compound  theory  remark  Δ_rE for separately adsorbed species [eV]
surface reaction CH2CCC* + O* ⟶ CHCCC* + OH* on the Ru(0001) slab  rev-vdW-DF2  not checked against measurements  0.61
CH2CH(CH2)O(a) → CH2CH(CH)O(a) + H(a) on the Mo(111) facet  RPBE//rev-vdW-DF2  not checked against measurements  0.09